Computed values

We ran PET-OMat-S (machine-learned potential) on Mn2Fe2PtNi5 (space group P4mm) and found that its G_H is 67.24 GPa, its Hill Young's modulus E_H is 177.2 GPa, its elastic stiffness coefficient c11 is 261.7 GPa, its elastic stiffness coefficient c12 is 69.44 GPa, its elastic stiffness coefficient c13 is 146.9 GPa and its elastic stiffness coefficient c33 is 217.1 GPa.
We ran GGA-PBE on HgMgSeTe (space group R3m) and found that its G_H is 13.75 GPa, its Hill Young's modulus E_H is 36.77 GPa, its elastic stiffness coefficient c11 is 63.26 GPa, its elastic stiffness coefficient c12 is 30.04 GPa and its elastic stiffness coefficient c13 is 23.49 GPa.
We ran SevenNet-0 (machine-learned potential) on MnFe3Ni12 (space group P4/mmm) and found that its G_H is 56.86 GPa, its Hill Young's modulus E_H is 154.0 GPa, its elastic stiffness coefficient c11 is 225.0 GPa, its elastic stiffness coefficient c12 is 151.7 GPa, its elastic stiffness coefficient c13 is 152.3 GPa and its elastic stiffness coefficient c33 is 222.5 GPa.
We ran PET-OMat-S (machine-learned potential) on VW2Si6 (space group C2/m) and found that its G_H is 150.2 GPa, its Hill Young's modulus E_H is 359.8 GPa, its Poisson's ratio (Voigt–Reuss–Hill average) is 0.198, its longitudinal wave velocity of the polycrystalline aggregate is 7.030 km s⁻¹, its isotropic aggregate V_S is 4.316 km s⁻¹ and its elastic Debye temperature θ_D is 596.6 K.